| crystal | case | method | Ca effective coordination number | mean bond distance of Ca to its bonded neighbours [Å] | O effective coordination number | mean bond distance of O to its bonded neighbours [Å] |
|---|---|---|---|---|---|---|
| Ca- and Ta-codoped o-Hf0.5Zr0.5O2 (Pca2₁), Ca at 6.25% and Ta at 12.5% of the cation sublattice | stress-free, Hf13Zr13Ta4Ca2O64 SQS supercell, one configuration | r²SCAN+rVV10 | 6.7 | 2.290 | 3.3 | 2.123 |